Q: What does DFT (r2SCAN) give for W replacing In adjacent to a Ga vacancy defect in indium gallium zinc oxide InGaZnO4 in #10 (ordered cation arrangement, at the In site with 6 O nearest neighbours, mean distance 2.19 Å, net magnetization 0 μB in charge state 0 and 1 μB in charge state -1, metastable structure in charge state 0) (remark: the same atoms are lower as another defect; one charge would lose its carrier to a band; such energies were too low in their lab check)?
A: The vertical photoionization energy for electron emission from charge state -1 is 0.69 eV and the vertical emission energy for radiative hole capture at charge state -1 is 1.10 eV.

Q: What does DFT (r2SCAN) give for Ge migration by the interstitial mechanism in Ti2AlN in P63/mmc (remark: not checked against measurements)?
A: The Em in the (001) plane is 0.22 eV, the upper bound on the barrier to 3D long-range migration, Em is 7.32 eV and the formation energy of the highest transition state for Ge migration, referenced to bulk Ge is 1.96 eV.

Task: estimate the DFT (r2SCAN) result for S replacing P adjacent to H in an interstitial position in 3C-GaP (charge 0, C3v symmetry, local vibrational mode: the highest of 3 found about its light atoms, mainly a stretch of Ga-H).
Answer: change in harmonic wavenumber upon deuteration at the defect's H site -490.1 cm^-1 and ratio of harmonic wavenumbers before and after replacing the H atom in the defect with deuterium 1.407

Task: estimate the hybrid DFT (HSE06) result for a V_N carrying 2 extra H atoms near the Si3N4/Si(001) heterointerface (0.3 Å deep in a-Si3N4, measured from interface 1) (remark: one site in one model; the passivant doesn't stay bonded at the defect).
Answer: net spin polarization N↑ − N↓ in charge state +2 1 Bohr magnetons and Hirshfeld spin population of the most spin-polarized atom, Si, charge state +2 0.46 Bohr magnetons

Task: estimate the DFT (r2SCAN) result for an O atom (bonded to 3 Ga; 2.83 Å from the defect) at interstitial H (charge +1; as a hydroxyl; nearest metals Ga at 2.3 Å, Ga at 2.4 Å, Ga at 2.6 Å, Zn at 2.6 Å and Ga at 3.1 Å) in amorphous Ga-Zn oxide (Ga:Zn = 5:1) (remark: not checked against measurements; a learned potential made the glass; without the cell's charged background, about 0.2 eV higher per unit of positive charge; with the core hole its sign may differ).
Answer: O 1s binding energy shift without final-state effects, relative to the O average in the defect-free film 0.85 eV and change in the atom's initial-state O 1s binding energy on introducing the defect 0.05 eV

Task: estimate the DFT (r2SCAN) result for La substituting for Hf at the (100) twin boundary in monoclinic HfO2 (most stable site, charge -1, one solute atom per 1.10 nm²) (remark: no finite-size charge correction).
Answer: closest La-O separation at the solute atom 2.24 Å, Bader charge of solute La 2.14 e and Voronoi volume of the La solute 12.5 Å3

Q: What does r²SCAN+rVV10 give for the band of the antisymmetric deformation of CH3 bonded to Ge (2 modes per cell) at the reacting site after the step GeH3CH3(g) → GeH2CH3* + H* (at the two atoms of one dimer (bare Si and bare Si)) on silicon (001) (clean, 2x1 reconstruction) (2.4 nm² supercell) (remark: not checked against measurements; the product may have lower forms)?
A: The IR intensity per cell with the field normal to the surface is 4.2 km/mol.

Task: estimate the rev-vdW-DF2 with HSE06 band edges result for Sn replacing Al in ordered In0.5Al0.5P in #115 (using elemental reference phases for the atomic chemical potentials) (remark: not checked against measurements).
Answer: defect formation energy at mid-gap 1.58 eV and thermodynamically stable charge state at EF = E_VBM + Eg/2 1 e

Task: estimate the PBEsol on r²SCAN geometries result for an extra Sb atom in amorphous Ti47N33O20 (relaxed from the largest voids, mean over sites) (remark: not checked against measurements; a learned potential made the glass; the glass settled further at some sites).
Answer: solution energy relative to bulk Sb 0.31 eV

Task: estimate the optB88-vdW//rev-vdW-DF2 result for the loss of one H atom from adsorbed HCOOH to the Mo(321) surface, leaving HCOO* and H*, at a CO precoverage of 9.0 per nm² (1.11 nm² surface supercell) (remark: the same calculation in rev-vdW-DF2 missed its lab check on clean surfaces' barriers; the layer has a lower arrangement that the search missed; the search may have missed a lower arrangement of the layer).
Answer: ETS(covered) − ETS(clean), both relative to the gas phase 0.70 eV

Task: estimate the DFT-PBEsol result for the band of the Si-O stretch of OH bonded to Si (mixed with the motion of the slab's own bonds; bend of OH bonded to Si; the higher in wavenumber of 2 such; 2 modes per cell) at the reacting site before the step O-MoCl4* + N2H4 → O-MoCl3(NHNH2)* + HCl (earlier: MoCl5 binds at O-H and loses Cl as HCl) on α-cristobalite SiO2(101) with 4.9 single silanols per nm² (1.6 nm² cell) (remark: not checked against measurements).
Answer: IR intensity per cell with the field normal to the surface 130 km/mol

Q: What does r²SCAN+rVV10 give for a CuYP2S6 monolayer with the CuInP2S6 prototype structure (polarization up, relaxed from polar initial positions) (remark: not checked against measurements; another form is lower than the polar one)?
A: The absolute Γ-point VBM position (referenced to the vacuum above) is -6.190 eV and the K-valley conduction band edge Ec relative to the vacuum level on the upper side is -3.929 eV.